Calculations on a surface Rh atom (bonded to H and 9 Rh; level with the adsorbate-free surface's top heavy atom; one of 2 alike) beside the adsorbed product of the step OMe* → H2C=O* + H* (earlier: OMe is adsorbed alone) on pristine Rh(111) (coverage 1.01 per nm²) with r2SCAN+rVV10 (remark: the product may have lower forms) yield a bond length Rh-H of 1.86 Å, a shortest bond length Rh-Rh of 2.63 Å and a longest bond length Rh-Rh of 2.72 Å.